Simulation summary

| Formula | Case | Method | QTAIM (Bader) charge of the reacting N atom at the transition state [e] | QTAIM (Bader) charge of the reacting H atom at the transition state [e] | QTAIM (Bader) charge of the reacting Sb atom at the transition state [e] | QTAIM (Bader) charge of the reacting O atom at the transition state [e] |
|---|---|---|---|---|---|---|
| β-Si3N4(0001), surface coverage 6.0 NH2 nm⁻² and 6.0 NH nm⁻² | reaction N-H* + Sb(OEt)3 → N-Sb(OEt)2* + EtOH (first ligand exchange), in-plane supercell area 1.50 nm² | r²SCAN+rVV10 | -1.68 | 0.55 | 1.85 | -1.21 |